Simulation summary

Task: estimate the DFT-r2SCAN result for GeO6SnTi (P-31c).
Answer: static dielectric constant ε_0 21.0

Q: What does DFT-r2SCAN give for O6Pb2SbY (C2/c)?
A: The static dielectric constant ε_0 is 42.8.

Task: estimate the r²SCAN and r²SCAN+rVV10 result for PPdS (Pbcn).
Answer: static dielectric constant ε_0 13.4

Q: What does DFT-r2SCAN give for F6Rb2Ti (P6_3mc)?
A: The static dielectric constant ε_0 is 6.6.